| Crystal | Symmetry | System | Theory | Remark | Result |
|---|---|---|---|---|---|
| Sn<sub>9</sub>Si | No. 160 | (0001) plane strained biaxially by +3%, remaining dimensions unchanged | HSE06 | - | density of states within about 0.2 eV of the Fermi energy 0.045 states/eV per atom; E(ε) − E(0) 20.07 meV atom⁻¹; average in-plane stress (tensile positive) 2.974 GPa |
| CdIn<sub>4</sub>Bi<sub>4</sub>S | No. 160 | - | r²SCAN | without LO-TO splitting | maximum zone-center phonon frequency (no LO-TO splitting) 279 cm^-1 |
| KMg<sub>4</sub>Sb<sub>3</sub> | No. 166 | ε<sub>biax</sub> = +1% in the (0001) plane | HSE06 | - | lowest zone-center optical phonon frequency (negative if imaginary) 48.68 cm^-1 |
| ScHfTi2P2 | I4mm | - | r²SCAN | - | E<sub>f</sub> -1.22 eV atom⁻¹ |
| RaSrO<sub>2</sub> | No. 166 | - | r2SCAN+D3(BJ) | - | static dielectric constant κ 29.3 |
| Ga<sub>2</sub>AlBSb<sub>4</sub> | No. 111 | - | B3PW91 | - | computed direct band gap 1.211 eV |
| GeSi3C3Sn | Pm | - | PET-OMAD-S (machine-learned potential) | - | E<sub>f</sub> 0.23 eV atom⁻¹ |
| RbKPdBr<sub>4</sub> | No. 47 | pressurized to 3 GPa | HSE06 | - | atomic volume 31.0 Å^3/atom |